Crystal  Symmetry  Method  Result
orthorhombic PrNiGe2  Cmcm  DFT-r2SCAN  average Bader volume of Pr 20.4 Å³; average Bader volume of Ni 14.3 Å³; average Bader volume of Ge 20.3 Å³
orthorhombic GaPoBr  Pnnm  r2SCAN+rVV10 shifted to the HSE06 gap  refractive index for 589 nm light polarised parallel to the a-axis 3.00; refractive index nb at 589 nm 2.79; index of refraction for c-polarized light (589 nm) 3.55
Sc3IrGe2  Pnma  DFT-r2SCAN  Sc 3d partial density of states at the Fermi level per eV per Sc atom 0.45; Ir 5d partial density of states at the Fermi level per eV per Ir atom 0.25; Ge 4s partial density of states at the Fermi level per eV per Ge atom 0.006; Ge 4p partial density of states at the Fermi level per eV per Ge atom 0.19
NaLa2PaN4  Fmm2  DFT-r2SCAN  E above hull 48 meV/atom; cohesive energy per atom 5.74 eV/atom; ρ 7.17 g cm⁻³; formation enthalpy with spin-orbit coupling -1.445 eV/atom